First-principles data

PbTiO3 in #12 was studied in r2SCAN+rVV10, where its mean Bader basin volume (Pb) equals 23.3 Å³, its mean Bader basin volume (Ti) equals 7.8 Å³ and its mean Bader basin volume (O) equals 15.2 Å³.
Within r2SCAN+rVV10, CsHgIn2Br8 in #148 is found to have an electrons per atom (filled shells, In 5p) of 1.5, an electrons per atom (filled shells, Br 4p) of 5.4 and a band centre from the valence band top (filled shells, Br 4p) of -2.93 eV.
Within DFT-HSE06, Fe2OsCl8 in #1 is found to have a sizes of the largest moments within atomic spheres (Fe) of 3.55 μB, a sizes of the largest moments within atomic spheres (Os) of 1.22 μB and a sizes of the largest moments within atomic spheres (Cl) of 0.11 μB.
KBaHI2 in #129 was studied in r2SCAN+rVV10, where its electrons per atom (filled shells, I 5p) equals 5.7 and its band centre from the valence band top (filled shells, I 5p) equals -1.60 eV.
Ba3YRhO6 in #167 was studied in DFT-r2SCAN, where its mean electron mass equals 2.90 m_e.
KLuBeF6 in #11 was studied in DFT-r2SCAN, where its mean Bader basin volume (K) equals 18.6 Å³, its mean Bader basin volume (Lu) equals 11.1 Å³, its mean Bader basin volume (Be) equals 1.3 Å³ and its mean Bader basin volume (F) equals 13.9 Å³.
Within r2SCAN+rVV10, Tl2PbZrS4 in #15 is found to have an elastic constant (C44) of 35.4 GPa, an elastic constant (C55) of 34.5 GPa, an elastic constant (C66) of 22.0 GPa, an elastic constant (C15) of -8.1 GPa, an elastic constant (C25) of 10.4 GPa and an elastic constant (C35) of -9.0 GPa.
NaLi3FeH6 in #166 was studied in r2SCAN with spin–orbit coupling, where its valence spin splitting equals 0.00 meV, its valence spin splitting coefficient α equals 0.00 eV Å, its conduction spin splitting equals 0.00 meV and its conduction spin splitting coefficient α equals 0.00 eV Å.
VCr4Al in #123 was studied in DFT-r2SCAN, where its net moment equals 0.46 μB/atom.
Sr2Ag4InGa3 in #115 was studied in DFT-r2SCAN, where its mean Bader charge (Sr) equals 1.42 e, its mean Bader charge (Ag) equals -0.65 e, its mean Bader charge (In) equals 0.06 e and its mean Bader charge (Ga) equals -0.10 e.
RbNaAs2O6 in #15 was studied in DFT-r2SCAN, where its energy of formation equals -1.61 eV/atom.
Within DFT-r2SCAN, U4Tc7Ge6 in #229 is found to have a plasma frequency of 2.21 eV, a rms Fermi velocity of 2.67 ×10⁵ m/s, a resistivity times mean free path of 31.9 ×10⁻¹⁶ Ω m² and a spin polarisation of current of -59 %.